First-principles data

According to r2SCAN meta-GGA, the orthorhombic Zn$_2$SnO$_4$(010) surface (Pbam) (slab thickness = 9.7 Å) has a surface energy of 0.6 J/m².

According to PBE+D3(BJ), a neutral P-site vacancy in zinc-blende InP (calculated in a cell of 32 atoms) (remark: doubtful) has a net spin moment of the cell of 0.000 μB and a largest spin moment on one atom of 0.000 μB.

At the DFT (PBE) level, a (001) film of MnO (about 11 Å thick, with Ni for the outermost Mn) shows a work function of 4.5 eV.

At the DFT-LDA level, In3Ga2AlAs6 (P3m1) (remark: doubtful: it includes the strain energy of another functional's geometry) shows an energy of formation of -0.3 eV per atom.

At the rev-vdW-DF2 level, a neutral B-site vacancy in tetragonal YB$_2$C$_2$ (P4/mbm) (calculated in a cell of 40 atoms) shows a density of states within about 0.4 eV of the Fermi level of 0.151 states/eV per atom.

According to DFT (PBE), the orthorhombic CrCTe(100) surface (Pmn2$_1$) (slab thickness = 8.5 Å) has a surface energy of 0.4 J/m².

According to DFT (PBE), Cd2Mn3Te5 (R3m) (remark: not the ground state) has a net moment of 1.5 μB per atom.

At the DFT (PBEsol) level, the L10 NiPd(110) surface (slab thickness = 7.5 Å) shows a net moment of 0.6 μB per atom.

According to SevenNet-0 (machine-learned potential), tetragonal Ba$_4$Hf$_2$Zr$_2$S$_{11}$O (I4/mmm) has a bulk modulus of 75 GPa.

At the PBE+D4 level, the (100) surface of SrI2 (Pnma) (6.3 Å film) shows an ionization potential of 6.5 eV.

According to PET-MAD-S 1.6 (machine-learned potential), orthorhombic ordered ThSi$_{0.5}$Ge$_{0.5}$ (Pmc2$_1$) has a bulk modulus of 93 GPa.

At the DFT (PBEsol) level, orthorhombic Hf$_3$CoRu$_2$B$_3$ (Amm2) shows a density of 12.44 g/cm³, a mean distance to the nearest neighbour of 2.341 Å, a lattice constant a of 3.191 Å, a lattice constant b of 11.07 Å, a lattice constant c of 6.267 Å and a mean distance from Ru to its 12 nearest neighbours of 2.607 Å.

According to PBE+D3(BJ), a two-dimensional structure of trigonal H$_2$P$_2$ZrO$_6$ (P$\bar{3}$m1) (2-layer stack) has a cleavage energy of 0.3 J/m².

At the r2SCAN meta-GGA level, the cubic YAuPb(110) surface (F$\bar{4}$3m) (slab thickness = 4.8 Å) shows an electron affinity of 3.4 eV.

According to DFT (PBEsol), a neutral F interstitial in galena (PbS) (Fm-3m) (32-atom cell, S-rich) has a defect formation energy of -1.9 eV.

According to DFT (PBE), the CuPt-ordered InP$_{0.5}$As$_{0.5}$(11$\bar{2}$0) surface (slab thickness = 8.5 Å) has an electron affinity of 4.0 eV.

At the PET-OMAD-S+D3(BJ) (machine-learned potential) level, Ga2SeS (P-3m1) shows a volume of 22 Å³ per atom.

At the DFT (PBEsol) level, N substituting for O (4-fold site) in AgCu7O4 (P2/m) (1 in 8) shows a lattice constant a of 4.297 Å, a lattice constant b of 5.724 Å, a lattice constant c of 6.452 Å, a mean distance from the doped site to its 4 nearest neighbours of 1.797 Å and a change in volume per atom of -0.352 %.

At the DFT (PBEsol) level, rhombohedral GaAlO$_3$ (R3c) shows a mean electronic relative permittivity of 3.801, a long-wavelength refractive index (mean over directions) of 1.950 and a birefringence (extraordinary less ordinary index) of -0.029.

According to r2SCAN+rVV10, a two-dimensional structure of monoclinic ordered WS$_{1.5}$Se$_{0.5}$ (Pm) (1 layer thick) (remark: doubtful) has an electron affinity of 4.0 eV.

According to DFT (PBEsol), the (100) surface of Fe3Ni2 (C2/m) (11.6 Å film) has a density of states within about 0.2 eV of the Fermi level of 1.059 states/eV per atom, a spin polarisation near the Fermi level of -67.23 % and a largest spin moment on one atom of 2.751 μB.

According to vdW-DF-cx, a Bi-for-Pb substitution (site 3 of 3) in tetragonal Pb$_3$ZrTi$_2$O$_9$ (P4mm) (1 in every 6 substituted) (remark: doubtful) has a net spin moment of the cell of 0.153 μB and a largest spin moment on one atom of 0.083 μB.

Measurements on bulk CdTeMoO6 (tetragonal, P-421m) find a band gap of 3.59 eV. At the WC level, a sheet of CdTeMoO6 (P-421m) (1 layer) shows a calculated smallest direct gap of 3.227 eV.

Experiment gives Mg0.5Zn0.5O (alloy) a band gap of 4.5 eV (film). According to HSEsol, trigonal ordered Mg$_{0.5}$Zn$_{0.5}$O (P3m1) has a calculated widest gap near the Fermi level of 3.246 eV and a calculated gap between filled and empty levels of 3.246 eV.

According to DFT-LDA, a neutral Se-site vacancy (next to 2 Bi and 4 Sc) in a sheet of BiSc$_3$Se$_2$Te$_3$S (calculated in a cell of 20 atoms) (remark: doubtful) has an electron affinity of 5.1 eV.

According to DFT (PBE), Na5Li3O4 (P-43m) has a calculated band gap of 2.6 eV.

At the DFT (PBE) level, a thin film exposing the (110) face of BP (around 10 angstroms thick, outermost phosphorus swapped out for nitrogen) shows an electron affinity of 4.2 eV.

At the PBE+D3(BJ) level, a sheet of SnSSe (P63mc) (4 layers) shows a cleavage energy of 0.4 J/m².

According to r2SCAN+rVV10, C substituting for N (site 2 of 6) in AlB5N6 (Cm) (1 in 18) (remark: doubtful) has a net spin moment of the cell of 1 μB.

According to DFT (PBE), an Al-for-Ga substitution in CsCl-type CoGa (1 in every 16 substituted) (remark: doubtful) has a density of states within about 0.4 eV of the Fermi level of 0.589 states/eV per atom and a spin polarisation near the Fermi level of 4.56 %.

At the r2SCAN+rVV10 level, tetragonal TaTiC$_2$ (P4/mmm) shows a density of states within about 0.4 eV of the Fermi level of 0.284 states/eV per atom.

According to EAM (force field), the (110) surface of γ-TiAl (P4/mmm) (11.9 Å film) has a surface energy of 1.2 J/m².